First-principles data

According to ωB97M-V//ωB97X-D3(BJ), FeI(CO)₃⁻(g) → Fe(CO)₃(g) + I⁻(g) (remark: not checked against measurements; a ground state's spin is unsure) has a ΔE_diss(0 K) of 2.16 eV.

At the r²SCAN+rVV10//rev-vdW-DF2 level, hydrogen-assisted abstraction RhCl(CO)₂* + H* → Rh(CO)₂* + HCl* on Rh(111) precovered with 6.0 H per nm² (1.01 nm² of surface per periodic cell) (remark: the same calculation in rev-vdW-DF2 missed its lab check on clean surfaces' barriers; only an estimate, as no saddle converged; the slab's lower magnetic state isn't used) shows a reaction barrier referenced to the separately adsorbed reactants of 1.96 eV.

At the DD-RSH-CAM level, interstitial Al in β-Ga2O3 in C2/m (remark: this charge state isn't settled) shows a nearest-neighbor Al-O distance (charge state +3) of 1.78 Å and a nearest-neighbor Al-O distance (charge state +1) of 1.76 Å.

According to r²SCAN+rVV10, polar orthorhombic (Pca21) ZrO₂ with Lu on 3.12% of the cation sites and Nb on 3.12% of the cation sites (zero stress, single Zr₃₀LuNbO₆₄ SQS cell, homogeneous polarization switching with polar and spacer layers interchanged) (remark: not checked against measurements) has a ΔE between final and initial polarization states, E_final − E_initial, with dopants kept on their original sites of 0.1 meV per formula unit and a switched charge density along c divided by two (P_s) of 53.5 μC/cm2.

At the harmonic transition-state theory on RPBE//rev-vdW-DF2 level, the reaction N2* → 2 N* on Si/Ti-terminated C54-TiSi2(131) (axes a < b < c) shows a log10(k_f/s⁻¹) at 200 °C of 4.0, a log10(k_f/s⁻¹) at 300 °C of 5.5, a log10(k_f/s⁻¹) at 400 °C of 6.6, a log10 k_b (s⁻¹ per site, unit coverages) at 300 °C of -13.6 and a log10 γ at 300 °C, γ = reaction probability per gas-surface collision of -9.8.

According to LC-ωPBE-D3(BJ)/SMD//B3LYP-D4, aqueous-phase silicon–nitrogen bond cleavage by HF with participation of H₃O⁺ in hydrogen-rich nitride or polysilazane modeled as the SiH₂(NH₂)–NHSiH₃ cluster (3 extra explicit H2O, [preassociated etchant] = 1 M, associative mechanism) (remark: this method missed its lab check; no saddle was found, so a constrained structure stands in for it) has a first transition-state free energy referenced to the reactants at infinite separation (silicon–oxygen bond formation, 25 °C) of -11.7 kJ/mol and a Gibbs free energy of the fifth transition state (Si–N bond cleavage) relative to the separated reactants at 25 °C of -66.6 kJ/mol.

According to ωB97M-V//ωB97X-D3(BJ), the gas-phase ion-pair formation e⁻ + MoCpCl2 → MoCpCl⁺ + Cl⁻ + e⁻ (remark: not checked against measurements) has an E_th (thermochemical, 0 K) of 6.95 eV.

According to DD-RSH-CAM, a Co interstitial in cubic AsGa has a nearest-neighbor Co-As distance (charge state +2) of 2.51 Å and a nearest-neighbor Co-Ga distance (charge state +1) of 2.56 Å.

At the HSE06 level, regular In-O bond near the a-Al₂O₃/a-InGaZnO₄ interface (2.0 Å into the amorphous InGaZnO4 from interface 1, total charge 0, reaction: In-O + H2O → In-OH + H-O) (remark: one path at one site in one model; the bonds that change differ from those named; not checked against measurements) shows a barrier for the forward reaction of 0.29 eV, a reverse activation energy of 0.46 eV and a reaction energy of -0.16 eV.

According to harmonic transition-state theory on RPBE//rev-vdW-DF2, the dissociation of adsorbed CH₃CH(CH₃)OH into adsorbed CH₃CH(CH₂)OH and H on Ru(0001) at an EtCp precoverage of 1.9 nm⁻² (1.59 nm² of surface per periodic cell) (remark: may be too fast, as any rise to the separated fragments isn't counted; the reactant is unbound in this method, so this means little) has a log10(k_f/s⁻¹) at 200 °C of -4.1, a log10(k_f/s⁻¹) at 300 °C of -1.3 and a log10(k_f/s⁻¹) at 400 °C of 0.7.

According to r²SCAN, the bcc Ta(110) / hcp Ru(0001) junction (listed from the bottom up, matched at 9:11 surface cells, strained by up to 0.1%, each crystal's close-packed rows turned from the last one's by 5°) (remark: an idealized interface) has an areal Bader charge density of the bottom Ta of 5.3 e/nm² and a Bader charge per area on the upper Ru (positive = electron loss) of -5.3 e/nm².

According to r²SCAN ΔSCF, a Ga atom (neighbours O at 1.88, 1.90, 1.96 and 2.00 Å; H at 1.68 Å; nearest metal In at 2.95 Å; 1.68 Å from the defect) at an O vacancy holding two H (charge +2; as one H on metal and a hydroxyl; the missing O was bonded to 2 In, 1 Ga and 1 Zn; nearest metals Ga at 2.0 Å, In at 2.2 Å, Zn at 2.5 Å, In at 2.5 Å and Zn at 3.2 Å) in InGaZnO₄ in the amorphous state (remark: not checked against measurements; a learned potential made the glass; without the cell's charged background, about 0.2 eV higher per unit of positive charge) has a Ga 2p chemical shift in binding energy, referenced to the average of all Ga sites in the defect-free film of 0.10 eV.

According to B2GP-PLYP-D3(BJ)//ωB97X-D3(BJ), dissociative electron ionisation of an isolated SbH₂F molecule into SbHF⁺, atomic hydrogen and 2 outgoing electrons (remark: not checked against measurements) has an E_th (thermochemical, 0 K) of 11.29 eV.

According to CCSD(T)//PBE0-D3(BJ), the gas-phase reaction Rh(allyl)(cod) → Rh(allyl) + cod (cod: 1,5-cyclooctadiene) (remark: not checked against measurements) has a bond-breaking enthalpy at 298 K of 300.8 kJ/mol.

According to r²SCAN, wz-GaN:Be,Sn with 16.7% Be and 16.7% Sn as percentages of all cation sites (zero stress, single Ga₃₂Be₈Sn₈N₄₈ SQS, homogeneous polarization switching via the nonpolar h-BN-like phase) (remark: not checked against measurements) has an energy barrier to polarisation reversal, ΔE_b of 396.4 meV per formula unit, a ΔE between final and initial polarization states, E_final − E_initial, with dopants kept on their original sites of 0.8 meV per formula unit and a switched charge density along c divided by two (P_s) of 133.0 μC/cm2.

At the r²SCAN level, an O atom (bonded to 2 In and 1 Zn; 3.54 Å from the defect) at an O vacancy (charge 0; the missing O was bonded to 2 In and 2 Zn; nearest metals Zn at 1.7 Å, In at 2.0 Å, Zn at 2.3 Å, In at 2.5 Å and In at 3.2 Å) in amorphous 3:1:2 indium-gallium-zinc oxide (remark: such values missed their lab check; a learned potential made the glass; it may ionize in a larger cell) shows a ¹⁷O quadrupole coupling C_Q (eQV_zz/h) of 3.42 MHz and an EFG tensor asymmetry of 0.55.